Computed values

formula & system & theory & remark & activation energy (E$_{a}$) relative to the adsorbed reactant state [eV] & E$_{a}$ of the reverse step, with the products adsorbed apart as the reference [eV] \\
\hline
splitting of surface-bound N$_{2}$H$_{4}$ into surface-bound NH$_{2}$NH and H on the iridium (111) surface already carrying 1.9 cyclopentadienyl ligands per square nanometer & slab cell with a surface area of 1.61 nm² & optB88-vdW//rev-vdW-DF2 & the same calculation in rev-vdW-DF2 missed its lab check on clean surfaces' barriers; the layer has a lower arrangement that the search missed & 0.88 & 1.02 \\